First-principles data

When NaPu3S4 [Cmmm] is calculated with r2SCAN meta-GGA, the NN Pu–S separation is 2.83 Å and the NN Na–S separation is 2.85 Å.